First-principles data

[PBEsol] B19 MoRh in Pmma (remark: not checked against measurements; the lattice has imaginary phonons at 295 K in one or more functionals): dimensionless electron–phonon coupling λel-ph = 0.498, transport electron-phonon coupling constant λtr along a = 0.504, λtr along the b axis = 0.538, c-axis transport electron–phonon coupling constant = 0.428, Allen-Dynes logarithmic average phonon frequency = 20.5 meV
[r2SCAN with half a core hole] amorphous InGaZnO4 with a low mass density of 4.75 g cm⁻³, O atom (neighbours Ga at 1.84 Å (which has 4 O), Zn at 1.98 Å (4 O), In at 2.11 Å (5 O); 3.14 Å from the defect) at an O vacancy (charge +2; the missing O was bonded to 2 In and 1 Ga; nearest metals In at 2.2 Å, Ga at 2.3 Å, Zn at 2.8 Å and In at 3.3 Å), 1 eV smearing, energy calibration from the experimental ZnO peak position (remark: such values missed their lab check; a learned potential made the glass; includes a lasting rearrangement of the glass): oxygen K-edge photoabsorption onset (defined by σ reaching 0.25 Mb) = 531.89 eV, O K-edge XAS intensity-weighted average energy (IWAE, 528–548 eV) = 538.65 eV, photon energy of the 1st of 2 absorption maxima at the oxygen K edge = 536.5 eV, position of the 2nd of 2 oxygen K-edge absorption peaks = 538.4 eV
[rev-vdW-DF2] the reaction Si2H6* + Br* → SiH3SiH2* + HBr* on Si-terminated C54-TiSi2(111) precovered with 8.8 Br per nm², 1.36 nm² cell (remark: this method missed its lab check on clean surfaces' barriers; the surface itself rearranges; an adsorbed state may be short-lived; the layer rearranges into a higher form than its reference, and a lower one may exist; the layer has a lower arrangement that the search missed; the barrier may be too high, as the path starts above the reactants' lowest state; the layer rearranges into a lower form than its reference; the search may have missed a lower arrangement of the layer; may include a further rebuilding of the surface; the layer is metastable): reverse Ea relative to isolated adsorbed products = 0.80 eV
[optB88-vdW//rev-vdW-DF2] splitting of CH2NH2* into CH2* + NH2* on the mixed aluminum/rhodium-terminated RhAl(110) surface (remark: the same calculation in rev-vdW-DF2 missed its lab check): intrinsic activation energy of the surface step, from the adsorbed reactant = 1.16 eV
[scalar-relativistic r2SCAN] isolated neutral Cl–Hg atom pair, lowest state identified, spin-unrestricted SCF: expectation value of S² at a separation of 0.3 Å = 0.75, expectation value of S² at a separation of 0.35 Å = 3.75, expectation value of S² at a separation of 0.4 Å = 3.76, expectation value of S² at a separation of 0.45 Å = 0.76, expectation value of S² at a separation of 0.5 Å = 0.76, expectation value of S² at a separation of 0.6 Å = 0.75
[r²SCAN] O vacancy with one H inside, in amorphous InGaO (cation ratio In:Ga = 1:2), site-averaged (remark: a learned potential made the glass; not checked against measurements; the RPA puts such levels lower in energy; some of its traps are shallow in r2SCAN, and may ionise in a larger cell): (+/−) CTL below the CBM = -0.78 eV, (+1/-1) charge transition level below the conduction band minimum, after any downhill hop in each charge state = -0.86 eV
[PBEsol + transition-state theory with r2SCAN vibrations] orthorhombic calcium monosilicide (CaSi) in Cmcm, paired Ca and Si vacancies (remark: the same calculation in r2SCAN missed its lab check on diffusion in compounds; a lower path may exist): log10 of the defect diffusion coefficient along the a axis in cm²/s at 300 °C = -17.2
[r²SCAN] amorphous In-Ga-Zn-O (In:Ga:Zn = 2:1:2), Ga atom (bonded to 4 O; 3.39 Å from the defect) at an O vacancy holding one H (charge -1; as H on metal; the missing O was bonded to 3 In and 1 Ga; nearest metals Ga at 1.6 Å, In at 2.2 Å, In at 2.4 Å, In at 2.5 Å and Ga at 3.4 Å) (remark: such values missed their lab check; a learned potential made the glass; the structure isn't a minimum in HSE06; it may ionize in a larger cell; metals trap two of the electrons, and in HSE06 such forms are almost never as stable as charge +1; the sign means little, as η is near 1): C_Q (e²qQ/h) of ⁷¹Ga = -16.8 MHz, EFG asymmetry parameter η = 0.99
[DD-PBE0 on HSE06 geometries] bixbyite indium oxide in Ia-3, Mg_In–V_O complex, charge +2, spin 1/2, on the In site with 6 O at a mean 2.19 Å, about C1 symmetry, nucleus: In with 6 O at 2.11 to 2.27 Å, 2.27 Å from the atom with the most spin: indium-115 quadrupole coupling constant eQV_zz/h = 169 MHz, local spin population from Voronoi analysis = -0.005 electrons
[CCSD(T)//ωB97X-D3(BJ)] gas-phase dissociative ionization e⁻ + AlH(NEt2) → AlH⁺ + NEt2 + 2 e⁻ (remark: not checked against measurements): thermodynamic energy threshold E_thr at 0 K = 10.74 eV
[PBEsol on HSE06 geometries] wurtzite gallium nitride, V_Ga–V_N complex, +3 charge state, S = 3/2, symmetry close to Cs (remark: a state with opposed spins is lower; the ground state is unsure): net unpaired spin on all gallium atoms combined = 0.02 electrons, net unpaired spin on all nitrogen atoms combined = 2.98 electrons
[r2SCAN ΔSCF] amorphous In-Ga-Zn-O (In:Ga:Zn = 5:1:6), Zn atom (with a share of the trapped electrons; neighbours O at 1.98, 1.98 and 1.99 Å; nearest metal In at 2.61 Å; 4.49 Å from the defect) at an O vacancy holding one H (charge -1; as H on metal; the missing O was bonded to 1 In, 1 Ga and 1 Zn; nearest metals Ga at 1.6 Å, In at 2.2 Å, Zn at 2.9 Å, In at 3.3 Å and In at 3.5 Å) (remark: not checked against measurements; a learned potential made the glass; it may ionize in a larger cell; metals trap two of the electrons, and in HSE06 such forms are almost never as stable as charge +1; without the cell's charged background, about 0.2 eV higher per unit of positive charge): core-electron binding energy shift ΔCEBE of Zn 2p from the Zn mean in the defect-free film = -0.50 eV